Crystal, Symmetry, Functional, Result
Tl₂Cu₂PuS₄, "C2/m, #12", r²SCAN, maximum local spin magnetic moment μ_spin within a sphere 4.20 Bohr magnetons
Mg₂Co₂In, "P4/mbm, #127", r²SCAN, maximum local spin magnetic moment μ_spin within a sphere 1.51 Bohr magnetons; energy of the most stable non-altermagnetic spin configuration with respect to the most stable altermagnetic one -139 meV per magnetic atom